{"formula": "Sn2Pd4Ti3", "sg": "P-3m1", "xc": "r2SCAN", "n(Sn 5p) per atom summed over filled states": 3.1, "centroid of the occupied Sn 5p PDOS (E_F = 0) [eV]": -3.60}
{"formula": "Rh2AcSi", "sg": "Cmcm", "xc": "r2SCAN", "n(Ac 6d) per atom summed over filled states": 2.1, "centroid of the occupied Ac 6d PDOS (E_F = 0) [eV]": -2.81, "n(Ac 5f) per atom summed over filled states": 0.5, "centroid of the occupied Ac 5f PDOS (E_F = 0) [eV]": -2.50, "n(Rh 4d) per atom summed over filled states": 8.4, "centroid of the occupied Rh 4d PDOS (E_F = 0) [eV]": -2.64}
{"formula": "CdLiNaBr4", "sg": "Imma", "xc": "r2SCAN+rVV10", "n(Cd 4d) per atom summed over filled states": 10, "occupied Cd 4d band centre relative to the VBM [eV]": -6.91, "n(Br 4p) per atom summed over filled states": 5.7, "occupied Br 4p band centre relative to the VBM [eV]": -1.16}
{"formula": "ZnNdCsSe3", "sg": "Cmcm", "xc": "r2SCAN+rVV10", "n(Cs 5p) per atom summed over filled states": 6.0, "occupied Cs 5p band centre relative to the VBM [eV]": -7.81, "n(Nd 5d) per atom summed over filled states": 1.9, "n(Zn 3d) per atom summed over filled states": 10, "occupied Zn 3d band centre relative to the VBM [eV]": -6.34, "n(Se 4p) per atom summed over filled states": 4.9}
{"formula": "ZnY2Si2", "sg": "P4/mbm", "xc": "r2SCAN", "n(Y 4d) per atom summed over filled states": 2.3, "centroid of the occupied Y 4d PDOS (E_F = 0) [eV]": -2.36, "n(Zn 3d) per atom summed over filled states": 9.9, "centroid of the occupied Zn 3d PDOS (E_F = 0) [eV]": -7.42, "n(Si 3p) per atom summed over filled states": 3.2, "centroid of the occupied Si 3p PDOS (E_F = 0) [eV]": -2.97}
{"formula": "Y2ErNa3S6", "sg": "C2/m", "xc": "r2SCAN", "n(Er 5d) per atom summed over filled states": 1.8, "n(Y 4d) per atom summed over filled states": 1.7, "n(S 3p) per atom summed over filled states": 4.9, "occupied S 3p band centre relative to the VBM [eV]": -1.54}
{"formula": "Ga2AgCa8", "sg": "C2/m", "xc": "r2SCAN", "n(Ag 4d) per atom summed over filled states": 9.9, "centroid of the occupied Ag 4d PDOS (E_F = 0) [eV]": -4.78, "n(Ga 4s) per atom summed over filled states": 1.7, "centroid of the occupied Ga 4s PDOS (E_F = 0) [eV]": -5.69, "n(Ga 4p) per atom summed over filled states": 3.9, "centroid of the occupied Ga 4p PDOS (E_F = 0) [eV]": -1.08}
{"formula": "Ga2CaSrSi2", "sg": "P63/mmc", "xc": "r2SCAN", "n(Ga 4s) per atom summed over filled states": 1.1, "centroid of the occupied Ga 4s PDOS (E_F = 0) [eV]": -7.75, "n(Ga 4p) per atom summed over filled states": 2.7, "centroid of the occupied Ga 4p PDOS (E_F = 0) [eV]": -3.44, "n(Si 3p) per atom summed over filled states": 3.3, "centroid of the occupied Si 3p PDOS (E_F = 0) [eV]": -3.29}
{"formula": "TaYYb2O7", "sg": "Cmcm", "xc": "r2SCAN", "n(Yb 5d) per atom summed over filled states": 1.1, "occupied Yb 5d band centre relative to the VBM [eV]": -3.38, "n(Yb 4f) per atom summed over filled states": 13.1, "occupied Yb 4f band centre relative to the VBM [eV]": -1.40, "n(Y 4d) per atom summed over filled states": 1.1, "occupied Y 4d band centre relative to the VBM [eV]": -3.02}
{"formula": "BiCu2Pd5Sr2", "sg": "P4/mbm", "xc": "r2SCAN", "n(Bi 6p) per atom summed over filled states": 3.6, "centroid of the occupied Bi 6p PDOS (E_F = 0) [eV]": -2.99}
{"formula": "C11H9BrO4", "sg": "P21", "xc": "r2SCAN+rVV10", "n(Br 4p) per atom summed over filled states": 5.0, "occupied Br 4p band centre relative to the VBM [eV]": -2.95}
{"formula": "Li8OBr3Cl3", "sg": "R-3m", "xc": "r2SCAN", "n(O 2p) per atom summed over filled states": 5.6, "occupied O 2p band centre relative to the VBM [eV]": -0.74, "n(Br 4p) per atom summed over filled states": 5.7, "occupied Br 4p band centre relative to the VBM [eV]": -1.46, "n(Cl 3p) per atom summed over filled states": 5.8, "occupied Cl 3p band centre relative to the VBM [eV]": -2.19}
{"formula": "WMg2CaN4", "sg": "Pmn21", "xc": "r2SCAN", "n(W 5d) per atom summed over filled states": 3.5, "occupied W 5d band centre relative to the VBM [eV]": -3.23, "n(N 2p) per atom summed over filled states": 4.6, "occupied N 2p band centre relative to the VBM [eV]": -1.79}
{"formula": "RuMnCrSi", "sg": "Imm2", "xc": "r2SCAN", "n(Cr 3d) per atom summed over filled states": 5.0, "centroid of the occupied Cr 3d PDOS (E_F = 0) [eV]": -2.37, "n(Mn 3d) per atom summed over filled states": 5.7, "centroid of the occupied Mn 3d PDOS (E_F = 0) [eV]": -3.01, "n(Ru 4d) per atom summed over filled states": 7.5, "centroid of the occupied Ru 4d PDOS (E_F = 0) [eV]": -3.07}
{"formula": "Al4Ni15Nb", "sg": "P4/mmm", "xc": "r2SCAN", "n(Nb 4d) per atom summed over filled states": 4.4, "centroid of the occupied Nb 4d PDOS (E_F = 0) [eV]": -3.62, "n(Ni 3d) per atom summed over filled states": 8.9, "centroid of the occupied Ni 3d PDOS (E_F = 0) [eV]": -2.09, "n(Al 3p) per atom summed over filled states": 2.4, "centroid of the occupied Al 3p PDOS (E_F = 0) [eV]": -4.33}
{"formula": "Mn3Tl2Te6", "sg": "C2/m", "xc": "r2SCAN+rVV10", "n(Tl 6s) per atom summed over filled states": 1.8, "centroid of the occupied Tl 6s PDOS (E_F = 0) [eV]": -5.29, "n(Tl 6p) per atom summed over filled states": 1.3, "n(Mn 3d) per atom summed over filled states": 5.4, "centroid of the occupied Mn 3d PDOS (E_F = 0) [eV]": -3.51, "n(Te 5s) per atom summed over filled states": 1.8}
{"formula": "barium indate (Ba2In2O5)", "sg": "Ima2", "xc": "r2SCAN", "n(O 2p) per atom summed over filled states": 5.1, "occupied O 2p band centre relative to the VBM [eV]": -1.83}
{"formula": "ordered Ba0.5Ca0.5Au5", "sg": "Pmmm", "xc": "r2SCAN", "n(Ba 5p) per atom summed over filled states": 6.0, "centroid of the occupied Ba 5p PDOS (E_F = 0) [eV]": -13.91, "n(Au 5d) per atom summed over filled states": 9.8, "centroid of the occupied Au 5d PDOS (E_F = 0) [eV]": -4.62}
{"formula": "SZO (SrZrO3)", "sg": "P4/mbm", "xc": "r2SCAN", "n(Zr 4d) per atom summed over filled states": 1.8, "occupied Zr 4d band centre relative to the VBM [eV]": -2.79, "n(O 2p) per atom summed over filled states": 5.1, "occupied O 2p band centre relative to the VBM [eV]": -1.71}
{"formula": "barium americate (BaAmO3)", "sg": "C2/c", "xc": "r2SCAN", "n(O 2p) per atom summed over filled states": 4.8, "occupied O 2p band centre relative to the VBM [eV]": -3.01}
{"formula": "BiAg2F5", "sg": "Pnma", "xc": "r2SCAN", "n(Ag 4d) per atom summed over filled states": 9.9, "occupied Ag 4d band centre relative to the VBM [eV]": -0.75, "n(Bi 6s) per atom summed over filled states": 1.9, "occupied Bi 6s band centre relative to the VBM [eV]": -8.11, "n(Bi 6p) per atom summed over filled states": 1.0, "occupied Bi 6p band centre relative to the VBM [eV]": -5.09}
{"formula": "Au2Pd2Mn", "sg": "C2/m", "xc": "r2SCAN", "n(Mn 3d) per atom summed over filled states": 5.4, "centroid of the occupied Mn 3d PDOS (E_F = 0) [eV]": -3.33, "n(Pd 4d) per atom summed over filled states": 9.5, "centroid of the occupied Pd 4d PDOS (E_F = 0) [eV]": -2.49, "n(Au 5d) per atom summed over filled states": 9.7, "centroid of the occupied Au 5d PDOS (E_F = 0) [eV]": -4.52}
{"formula": "Ba2Rh5Sn4", "sg": "Fmmm", "xc": "r2SCAN", "n(Ba 5p) per atom summed over filled states": 6.0, "centroid of the occupied Ba 5p PDOS (E_F = 0) [eV]": -13.63, "n(Rh 4d) per atom summed over filled states": 8.6, "centroid of the occupied Rh 4d PDOS (E_F = 0) [eV]": -2.24, "n(Sn 5s) per atom summed over filled states": 1.4, "centroid of the occupied Sn 5s PDOS (E_F = 0) [eV]": -7.90}
{"formula": "Ca2As", "sg": "I4/mmm", "xc": "r2SCAN+rVV10", "n(As 4s) per atom summed over filled states": 1.8, "centroid of the occupied As 4s PDOS (E_F = 0) [eV]": -10.69, "n(As 4p) per atom summed over filled states": 5.0, "centroid of the occupied As 4p PDOS (E_F = 0) [eV]": -2.63}
{"formula": "Ba3Al5", "sg": "P63/mmc", "xc": "r2SCAN", "n(Ba 5p) per atom summed over filled states": 5.9, "centroid of the occupied Ba 5p PDOS (E_F = 0) [eV]": -13.95, "n(Al 3p) per atom summed over filled states": 2.6, "centroid of the occupied Al 3p PDOS (E_F = 0) [eV]": -2.08}
{"formula": "CsTiS2O8", "sg": "P-1", "xc": "r2SCAN+U", "n(O 2p) per atom summed over filled states": 4.9, "occupied O 2p band centre relative to the VBM [eV]": -5.02}
{"formula": "PtPd4Fe3", "sg": "Pmma", "xc": "r2SCAN", "n(Fe 3d) per atom summed over filled states": 6.5, "centroid of the occupied Fe 3d PDOS (E_F = 0) [eV]": -3.44, "n(Pd 4d) per atom summed over filled states": 9.3, "centroid of the occupied Pd 4d PDOS (E_F = 0) [eV]": -3.31, "n(Pt 5d) per atom summed over filled states": 9.1, "centroid of the occupied Pt 5d PDOS (E_F = 0) [eV]": -3.46}
{"formula": "CaTaNbIr2", "sg": "I-4m2", "xc": "r2SCAN", "n(Ta 5d) per atom summed over filled states": 4.0, "centroid of the occupied Ta 5d PDOS (E_F = 0) [eV]": -2.98, "n(Nb 4d) per atom summed over filled states": 4.3, "centroid of the occupied Nb 4d PDOS (E_F = 0) [eV]": -2.95, "n(Ir 5d) per atom summed over filled states": 7.9, "centroid of the occupied Ir 5d PDOS (E_F = 0) [eV]": -3.80}
{"formula": "AlIrO4", "sg": "Cmmm", "xc": "r2SCAN", "n(Al 3p) per atom summed over filled states": 0.6, "centroid of the occupied Al 3p PDOS (E_F = 0) [eV]": -5.25, "n(Ir 5d) per atom summed over filled states": 6.4, "centroid of the occupied Ir 5d PDOS (E_F = 0) [eV]": -4.14, "n(O 2p) per atom summed over filled states": 4.9, "centroid of the occupied O 2p PDOS (E_F = 0) [eV]": -4.21}
{"formula": "CuNa3Se2", "sg": "R-3c", "xc": "r2SCAN+rVV10", "n(Cu 3d) per atom summed over filled states": 9.8, "occupied Cu 3d band centre relative to the VBM [eV]": -1.48, "n(Se 4p) per atom summed over filled states": 5.2, "occupied Se 4p band centre relative to the VBM [eV]": -1.69}
{"formula": "Ag2AsS2", "sg": "Pc", "xc": "r2SCAN", "n(Ag 4d) per atom summed over filled states": 9.8, "occupied Ag 4d band centre relative to the VBM [eV]": -4.01, "n(As 4s) per atom summed over filled states": 1.7, "occupied As 4s band centre relative to the VBM [eV]": -11.21, "n(As 4p) per atom summed over filled states": 3.0, "n(S 3p) per atom summed over filled states": 4.7}
{"formula": "SnHf2P", "sg": "P63/mmc", "xc": "r2SCAN", "n(Hf 5d) per atom summed over filled states": 3.2, "centroid of the occupied Hf 5d PDOS (E_F = 0) [eV]": -2.99, "n(Sn 5s) per atom summed over filled states": 1.4, "centroid of the occupied Sn 5s PDOS (E_F = 0) [eV]": -7.76, "n(Sn 5p) per atom summed over filled states": 2.8, "centroid of the occupied Sn 5p PDOS (E_F = 0) [eV]": -2.76}